First-principles data

Calculations on ordered Cs0.5Rb0.5InO [Cm, No. 8] with LDA yield a ΔHf of -1.37 eV/atom.
Calculations on KNaMnH6 [F-43m, No. 216] with r2SCAN yield a ΔHf of -0.18 eV/atom.
With optB86b-vdW, we obtain for Mg6Ir2Ag [P-3m1, No. 164] (remark: doubtful: it includes the strain energy of another functional's geometry) a ΔHf of -0.27 eV/atom.
Calculations on TiTaCo2 [P4/mmm, No. 123] with PBEsol yield a ΔHf of -0.31 eV/atom.
Calculations on TiIrO4 [I4_1md, No. 109] with HSE06 yield a ΔHf of -1.91 eV/atom.
Calculations on Ti4C3Bi [P6_3/mmc, No. 194] with HSE06 yield a ΔHf of -0.81 eV/atom.
Calculations on MoVSe4 [Pmma] with MACE-MPA-0 (machine-learned potential) (remark: doubtful: it includes the strain energy of another functional's geometry) yield a ΔHf of -0.65 eV/atom.
Calculations on RbAuS2 [P4/mbm, No. 127] with PET-MAD-S 1.6 (machine-learned potential) yield a ΔHf of -0.73 eV/atom.
Calculations on a freestanding sheet of Ta5Te2 [I4/mmm, No. 139] (1-layer) with HSE06+D3(BJ) (remark: doubtful: it includes the strain energy of another functional's geometry) yield a ΔHf of -0.12 eV/atom.
Calculations on Mn5Rh [P-62m, No. 189] with SevenNet-0 (machine-learned potential) yield a ΔHf of -0.02 eV/atom.
With r²SCAN+rVV10, we obtain for manganese(II) fluorosulfate (MnS2O6F2) [P-3, No. 147] a ΔHf of -1.80 eV/atom.
With HSE06, we obtain for InSn5 [Cmmm, No. 65] (remark: doubtful: it includes the strain energy of another functional's geometry) a ΔHf of 0.14 eV/atom.